Ti2Te [I4/mmm] by PBEsol+DMFT → largest persistent d-electron local moment in the paramagnet 0.170 μ_B, maximum short-time (τ = 0) d-shell moment 1.694 μ_B, quasiparticle mass enhancement 1/Z 1.236
orthorhombic GeAsSe [#52] by HSE06+D3(BJ) → computed electronic band gap 2.4 eV
tetragonal AgAuInBS4 [#82] by rSCAN (remark: doubtful: it includes the strain energy of another functional's geometry) → formation energy -0.4 eV per atom
cubic HfPdGe [#216] by LDA → B0 161 GPa
SrCdSi [P63/mmc], on the lattice of SrAgSi by optPBE-vdW → average DOS within approximately ±0.2 eV of the Fermi level 0.280 states/eV per atom
tetragonal SrNi2As2 [#139] by MACE-MPA-0 (machine-learned potential) → atomic volume 18 Å³/atom
rhombohedral MgCN2 [#166] by G0W0+BSE → electron–hole binding energy of the lowest direct excitonic state 1.478 eV, refractive index at 589 nm including excitonic effects 1.831
hexagonal Nd2Ni2GeSi [#187] by r²SCAN → magnetization M 1.1 μB per atom
trigonal CsRbLiRhBr6 [#156], -1.5% biaxial strain in the (11-20) plane by r²SCAN → lowest optical phonon frequency at Γ (imaginary shown as negative) 36.92 1/cm, relative permittivity εr (electronic contribution, averaged over directions) 3.517, long-wavelength index of refraction (isotropic average) 1.875
tetragonal Pt4Ag [#87] by MACE-MPA-0 (machine-learned potential) → atomic volume 16 Å³/atom
tetragonal scheelite BiVO4 [I41/a], -2% biaxial strain in the (001) plane by GGA-PBEsol → lowest optical phonon frequency at Γ (imaginary shown as negative) 78.32 1/cm, relative permittivity εr (electronic contribution, averaged over directions) 7.182, long-wavelength index of refraction (isotropic average) 2.680, linear birefringence (e-ray index minus o-ray index) -0.233 [measured: unstrained BiVO4 (phase not stated): refractive index = 2.45 (at 670 nm, mean index)]
tetragonal TiNi [#129] by HSE → computed electronic band gap 0.0 eV [measured: TiNi (phase not stated): band gap = 0 eV (metallic, no gap)]
Fe2NiGa inverse Heusler alloy by GGA-PBEsol → elastic modulus C12 182.7 GPa, elastic modulus C44 138.7 GPa, highest spin magnetic moment among all atomic sites 2.623 μ_B, Poisson's ratio νH in the Hill approximation 0.339
MgZrZn [P4/nmm] by LDA → average DOS within approximately ±0.2 eV of the Fermi level 0.545 states/eV per atom
rhombohedral IrCu [#166] by PET-OMAD-S (machine-learned potential) → B0 259 GPa
CaLaAuCu [F-43m] by r2SCAN+D3(BJ) (remark: doubtful: it includes the strain energy of another functional's geometry) → formation energy -0.5 eV per atom
tetragonal LiHg2AlSe4 [#82] by r²SCAN → formation energy -0.8 eV per atom
In2Ga2N3As [Pmm2] by GGA-PBEsol → lowest optical phonon frequency at Γ (imaginary shown as negative) 57.76 1/cm
orthorhombic TiRu2PtAl2 [#65] by r²SCAN → formation energy -1.0 eV per atom
rhombohedral RuW2N3 [#155] by HSE03+SOC → computed electronic band gap 0.0 eV
monoclinic Co2AlNi2 [#12] by optB88-vdW → average DOS within approximately ±0.2 eV of the Fermi level 1.114 states/eV per atom, spin polarization ratio near the Fermi energy -54.29 %, highest spin magnetic moment among all atomic sites 1.196 μ_B
stannite Cu2HgSnSe4 [I-42m], +1% uniaxial strain along [110] by r²SCAN → total energy per atom referenced to zero strain 0.458 meV atom⁻¹, uniaxial stress (+ tensile, − compressive) 0.604 GPa
hexagonal Sc2O [#186] by BEEF-vdW → average DOS within approximately ±0.2 eV of the Fermi level 0.996 states/eV per atom
ZnScIrPt [F-43m] by PET-MAD-S 1.6 (machine-learned potential) → atomic volume 15 Å³/atom